We ran vdW-DF3-opt1 on a neutral missing Ta atom in Hf3TaC2N2 (Cmmm) (32-atom cell) and found that its DOS near EF (about ±0.4 eV) is 0.208 states/eV per atom.